Calculated properties

Compound, Space group, Case, Theory, Result
La3CoSn, "Pm-3m, #221", "Cu_Co center, 1-in-8 replacement", PBEsol, mean distance between the dopant and its 6 nearest neighbours 2.783 Å; relative variation of the volume per atom 1.745 %
HfTaSe2Te2, "C2/m, #12", "2D sheet, 1 monolayer", HISS, calculated E_gap 0.00 eV
HfAg3 (100) surface, "P4/nmm, #129", 4.8 Å thick layer, SG4, workfunction 3.87 eV
HfPd3Te7Se, "P3m1, #156", "Br_Te center (site 2 of 7), 1-in-21 replacement", rVV10, density of electronic states g(E) within roughly 0.4 eV on either side of the Fermi level 0.463 states/eV per atom